Simulation summary

* CaMg₂Cu₂ [P-1]: DFT-r2SCAN density of states within about 0.4 eV of the Fermi level 0.454 states/eV per atom, shear modulus (Hill average) 22.69 GPa, Young's modulus (Hill average) 58.51 GPa, Poisson's ratio (Hill average) 0.289, longitudinal speed of sound in a polycrystal 4.766 km/s, transverse speed of sound in a polycrystal 2.595 km/s
* ZrNb₂P [Cmcm], Hf(Nb) defect, 1 in 12: DFT-r2SCAN density of states within about 0.4 eV of the Fermi level 0.520 states/eV per atom
* HfTiAl₂ [P4/mmm], Na(Hf) defect, 1 in 8: DFT (LDA) density of states within about 0.4 eV of the Fermi level 0.824 states/eV per atom
* nickel monoaluminide [I4₁/amd], Ga(Al) defect, 1 in 18: MS-B86bl density of states within about 0.4 eV of the Fermi level 0.268 states/eV per atom